r2SCAN predicts that Zr2SeS [Imma] has a near-Fermi-level density of states (DOS, window half-width ≈ 0.4 eV) of 0.587 states/eV per atom and a frequency of the highest optical mode at Γ in the computed cell of 289.0 cm-1.

PET-OMat-S (machine-learned potential) gives orthorhombic CoY2Ge [Amm2, #38] a VRH shear modulus G of 26.52 GPa, an E_Hill of 70.93 GPa, a Poisson's ratio (Voigt–Reuss–Hill average) of 0.337, a polycrystalline P-wave velocity of 4.253 km/s, an isotropic aggregate VS of 2.107 km/s and a ΘD (elastic) of 253.2 K.

HSE06+D3 gives gamma-gallium selenide an a of 3.760 angstrom, a cell length c of 24.50 angstrom, a D_calc of 4.940 g/cm³, a mean nearest-neighbour (NN) spacing of 2.453 angstrom, a shortest center-to-vertex distance in the Se coordination polyhedron of 2.457 angstrom and a largest Se–ligand distance in the first coordination shell of 2.458 angstrom. Experiment gives it a = 3.74, c = 23.86 Å (hexagonal, c = 23.86 polytype). Experiment gives GaSe (hexagonal) a density of 5.03 g/cm³ (300 K).

HISS gives tetragonal SnGaAlMgAs4 [I-4, #82] a lowest zone-center optical phonon frequency (negative if imaginary) of 82.99 cm-1.

PET-OMat-S (machine-learned potential) gives InGaAl2Sb3As [Cm] a ΘD (elastic) of 254.5 K.

rMS-RPBEl predicts that monoclinic AgYSe2 [P2/m, #10] has a calculated electronic band gap of 1.77 eV.

PBEsol gives ε-Ti2N [P42/mnm] (+1.5% uniaxial strain along [110], other dimensions held) (remark: without LO-TO splitting) a maximum zone-center phonon frequency (no LO-TO splitting) of 650 cm-1.

vdW-DF2 predicts that hexagonal PbHOBr [P63mc, #186] (remark: without LO-TO splitting) has a maximum zone-center phonon frequency (no LO-TO splitting) of 3434 cm-1.